Calculated properties

When FeSe (P4/nmm) is measured, the density is 6.7 g/cm³ (300 K) and the cohesive energy is 707 kJ/mol (heats of formation). With r2SCAN+rVV10, we obtain for FeSe (space group P2/c, No. 13) a crystal density of 5.24 g/cm3, an atomization energy per atom of 4.16 eV per atom and an electronic DOS g(EF) of 0.111 per eV per atom.
Calculations on HfSiF₈ (space group P4̄, No. 81) with r2SCAN+rVV10 yield a crystal density of 3.99 g/cm3, an energy above the lowest-energy combination of other phases of 62 meV/atom and an atomization energy per atom of 5.56 eV per atom.
With r2SCAN+rVV10, we obtain for ScTaO₃S (space group P2/c, No. 13) a crystal density of 6.35 g/cm3, an energy above the lowest-energy combination of other phases of 61 meV/atom and an atomization energy per atom of 7.00 eV per atom.
Calculations on Zn₂Sc₂O₅ (space group P2₁/c, No. 14) with r2SCAN yield a crystal density of 4.70 g/cm3, an energy above the lowest-energy combination of other phases of 43 meV/atom and an atomization energy per atom of 5.63 eV per atom.
Calculations on AuSbS3 (space group P31m) with r2SCAN+rVV10 yield a crystal density of 5.50 g/cm3, an energy above the lowest-energy combination of other phases of 117 meV/atom and an atomization energy per atom of 3.25 eV per atom.
Calculations on Mg₃B₂N₄ (space group Ibam, No. 72) with r2SCAN yield a crystal density of 1.92 g/cm3, an energy above the lowest-energy combination of other phases of 45 meV/atom and an atomization energy per atom of 5.16 eV per atom.
With r2SCAN, we obtain for Fe₃Ge₂Si (space group P6/mmm, No. 191) a crystal density of 6.67 g/cm3, an energy above the lowest-energy combination of other phases of 140 meV/atom, an atomization energy per atom of 4.41 eV per atom and an electronic DOS g(EF) of 0.59 per eV per atom.
With r2SCAN+rVV10, we obtain for ScVAsSe₂ (space group P1, No. 1) a crystal density of 5.20 g/cm3, an energy above the lowest-energy combination of other phases of 71 meV/atom, an atomization energy per atom of 4.80 eV per atom and an electronic DOS g(EF) of 0.23 per eV per atom.
Calculations on Ni₂ZrO₄ (space group Pc, No. 7) with r2SCAN+U yield a crystal density of 6.20 g/cm3 and an energy above the lowest-energy combination of other phases of 64 meV/atom.
With r2SCAN+rVV10, we obtain for Zr₂SiSe₆ (space group Pm, No. 6) a crystal density of 4.80 g/cm3, an energy above the lowest-energy combination of other phases of 44 meV/atom and an atomization energy per atom of 4.84 eV per atom.
With r2SCAN, we obtain for Ta₂MoC₂ (space group Fddd, No. 70) a crystal density of 12.84 g/cm3, an energy above the lowest-energy combination of other phases of 90 meV/atom, an atomization energy per atom of 7.83 eV per atom and an electronic DOS g(EF) of 0.40 per eV per atom.
With r2SCAN, we obtain for Mo₃Ge₂ (space group C2/m, No. 12) a crystal density of 9.51 g/cm3, an energy above the lowest-energy combination of other phases of 83 meV/atom, an atomization energy per atom of 5.00 eV per atom and an electronic DOS g(EF) of 0.50 per eV per atom.
When MgSiO3 (Pbcn) is measured, the density is 3.1 g/cm³ (protoenstatite, theoretical (X-ray) density). With SCAN, we obtain for MgSiO3 (space group Pbcn) a crystal density of 3.14 g/cm3.
Calculations on Mg₃Mo (space group P4/nmm, No. 129) with r2SCAN yield a crystal density of 3.37 g/cm3, an energy above the lowest-energy combination of other phases of 28 meV/atom, an atomization energy per atom of 2.66 eV per atom and an electronic DOS g(EF) of 0.48 per eV per atom.
Calculations on Fe₂SiO₅ (space group I4₁/amd, No. 141) with r2SCAN yield a crystal density of 4.06 g/cm3, an energy above the lowest-energy combination of other phases of 85 meV/atom and an atomization energy per atom of 5.63 eV per atom.
Calculations on Hf₂SnO₅ (space group R3m, No. 160) with r2SCAN+rVV10 yield a crystal density of 9.04 g/cm3, an energy above the lowest-energy combination of other phases of 207 meV/atom and an atomization energy per atom of 6.94 eV per atom.
Calculations on TiSnO₄ (space group P4̄2₁m, No. 113) with r2SCAN+rVV10 yield a crystal density of 5.71 g/cm3 and an atomization energy per atom of 5.92 eV per atom.
Calculations on Hf₃Ni₈Zn₅ (space group Pm3̄m, No. 221) with PBEsol yield a crystal density of 10.68 g/cm3, an energy above the lowest-energy combination of other phases of 37 meV/atom and an electronic DOS g(EF) of 0.67 per eV per atom.
Calculations on Si₅O₆N₄H₄ (space group I4̄, No. 82) with r2SCAN+rVV10 yield a crystal density of 1.59 g/cm3, an energy above the lowest-energy combination of other phases of 55 meV/atom and an atomization energy per atom of 5.50 eV per atom.
Calculations on K4MnGa3O8(OH)4 (space group P-4) with r2SCAN yield a crystal density of 3.04 g/cm3, an energy above the lowest-energy combination of other phases of 52 meV/atom and an atomization energy per atom of 4.09 eV per atom.
Calculations on ScInS2 (space group R-3m) with optB86b-vdW yield a crystal density of 4.18 g/cm3 and an energy above the lowest-energy combination of other phases of 6 meV/atom.
Calculations on Li₂MgO₂ (space group Ibca, No. 73) (spin-unpolarized) with r2SCAN+U yield a crystal density of 2.34 g/cm3.
Calculations on Y₂Pt₃Si (space group P1̄, No. 2) with r2SCAN yield a crystal density of 11.37 g/cm3, an energy above the lowest-energy combination of other phases of 46 meV/atom, an atomization energy per atom of 6.25 eV per atom and an electronic DOS g(EF) of 0.42 per eV per atom.
With r2SCAN+U, we obtain for RbFeO2 (space group P42/mnm) a crystal density of 3.27 g/cm3.